Calculated properties

formula	symmetry	functional	calculated bandgap [eV]
Rb2LaCeSe4	P2/m	HSE06	3.01
C6H9N3O5S	#9	HSE06	5.29
Cu2In2Te3S	#5	HSE06	0.99
C14H13N3O8	#2	r²SCAN+rVV10	1.65